DFT results

| crystal | case | theory | remark | Os–I distance (center to ligand) [Å] | minimum bond angle θ(I–Os–I) [degrees] | maximum I-Os-I angle [degrees] |
|---|---|---|---|---|---|---|
| gaseous OsI4⁺ | doublet, cation of: osmium tetraiodide | ωB97X-D3(BJ) | the ion may have a lower form | 2.448 | 109 | 110 |